First-principles data

When NiAl (Pm-3m) is measured, a = 2.886 Å (CsCl type (B2)). With GGA-PBEsol, we obtain for β-NiAl a lattice parameter along the a axis of 2.863 Å.
With SevenNet-l3i5 (machine-learned potential), we obtain for the (11-20) surface plane of InAlO3 in No. 161 (7.7 Å slab) a surface energy of 1.2 J/m².
With PET-OMat-S (machine-learned potential), we obtain for a neutral missing nitrogen atom (next to 1 In and 3 Sc) in InScN2 in No. 156 ((0001) biaxial strain ε = -1%, 36-atom cell, relative to the pure elements) an E_form of 2.5 eV.
With GGA-PBE, we obtain for the (010) surface of Fe5Co in Cmmm (8.0 Å film) a surface energy of 2.4 J/m².
With GGA-PBE, we obtain for a (100)-oriented film of PtPd (roughly 9 Å in thickness, a {111} face of the cubic parent, outermost palladium substituted with nickel) an average nearest-neighbor distance ⟨dNN⟩ of 2.666 Å, an out-of-plane distance between the outermost atoms of 6.726 Å and a nearest-neighbor distance between a substituted site and the rest of the film of 2.629 Å.
With optB88-vdW, we obtain for Hf3TiN4 in No. 221 a density of states within about 0.4 eV of the Fermi energy of 0.387 states/eV per atom.
With r²SCAN, we obtain for Al4AsSb3 in Amm2 an enthalpy of formation of -0.3 eV per atom.
Calculations on InScO3 in No. 161 with PBEsol0 yield a calculated band-gap energy of 5.1 eV.
With WC, we obtain for the (100) surface of PtNiGe2 in Pmn21 (5.4 Å film) a density of states within about 0.2 eV of the Fermi energy of 0.537 states/eV per atom.
With PET-OMat-S (machine-learned potential), we obtain for a silver substitutional on copper in CoCuAl in No. 216 (site fraction 1/8) a ΔE_sub of 0.9 eV.
Calculations on the (110) surface plane of CsCl-type MgAu (9.2 Å slab) with GGA-PBEsol yield a work function Φ of 4.1 eV.
Calculations on a neutral Ru vacancy in hcp Ru in P63/mmc (36-atom cell, from the pure elements) with GGA-PBE (remark: doubtful: it includes the strain energy of another functional's geometry) yield an E_form of 2.4 eV.